{"formula": "ordered Ba₀.₂₅Ca₀.₇₅O", "sg": "Cmmm, no. 65", "case": "3 GPa", "xc": "PBEsol", "volume [A^3/atom]": 15.0}
{"formula": "URuSn₅", "sg": "P4/mmm, no. 123", "xc": "PBEsol", "lowest zone-center optical phonon frequency (negative if imaginary) [cm⁻¹]": 59.39}
{"formula": "Rb₂InAsBr₆", "sg": "R3̄, no. 148", "xc": "HSE06", "heat of formation [eV atom⁻¹]": -1.15}
{"formula": "Hf4NiPd7Zn4", "sg": "P-43m", "xc": "MACE-MPA-0 (machine-learned potential)", "remark": "without LO-TO splitting", "highest Γ-point phonon frequency [cm⁻¹]": 166}
{"formula": "HfAu₂", "sg": "I4/mmm, no. 139", "xc": "r²SCAN", "lattice parameter along the a axis [Å]": 3.550, "lattice parameter c [Å]": 8.696, "mass per unit volume [g/cm³]": 17.34, "⟨d_NN⟩ [Å]": 2.896, "experiment": "a = 3.52 Å (MoSi2 type)"}
{"formula": "Ga₄C₃", "sg": "R3̄m, no. 166", "xc": "SevenNet-0 (machine-learned potential)", "volume [A^3/atom]": 12.9}
{"formula": "GaB₃N₄", "sg": "Imm2, no. 44", "xc": "GFN1-xTB (tight binding)", "remark": "doubtful: it relaxed to a cell whose proportions differ from the given one's by over 8%", "electron band mass [mₑ]": 1.14}
{"formula": "VO₂", "sg": "Cmcm, no. 63", "xc": "PBEsol", "total magnetic moment per atom [μ_B/atom]": 0.33}
{"formula": "Ba₃In₂Bi₄", "sg": "C2/m, no. 12", "case": "ε_[001] = +1%, uniaxial", "xc": "r²SCAN", "volume [A^3/atom]": 39.3}
{"formula": "MoS₂", "sg": "P6̄m2, no. 187", "case": "2 GPa", "xc": "rev-vdW-DF2", "calculated energy band gap [eV]": 0.78}
{"formula": "Fe₃Rh", "sg": "Fm3̄m, no. 225", "xc": "SevenNet-l3i5 (machine-learned potential)", "speed of sound (longitudinal, polycrystalline) [km s⁻¹]": 4.960, "v_t (polycrystal) [km s⁻¹]": 1.493, "Debye temperature from elastic constants [K]": 216.5}
{"formula": "Sc₂FeVO₆", "sg": "R3, no. 146", "case": "-0.8% biaxial strain parallel to (0001)", "xc": "PET-OMat-S (machine-learned potential)", "ΔE vs. the undeformed cell [meV/atom]": -6.174, "average in-plane normal stress (+ tensile, − compressive) [GPa]": -2.601}
{"formula": "Sc3IrRhPb", "sg": "I4/mmm", "case": "I4/mmm order with 100% unlike pairs", "xc": "LAK", "electronic density of states near the Fermi level (within about 0.4 eV) [states/eV per atom]": 0.494}
{"formula": "MoAu₈", "sg": "I4/mmm, no. 139", "xc": "r²SCAN", "remark": "doubtful: it includes the strain energy of another functional's geometry", "heat of formation [eV atom⁻¹]": 0.17}
{"formula": "Pt₄Au₃Sn", "sg": "I4/mmm, no. 139", "xc": "PBEsol", "remark": "without LO-TO splitting", "highest Γ-point phonon frequency [cm⁻¹]": 176}
{"formula": "Zr2Pt2GaBi", "sg": "I-42d", "xc": "PBEsol", "lowest zone-center optical phonon frequency (negative if imaginary) [cm⁻¹]": 81.92}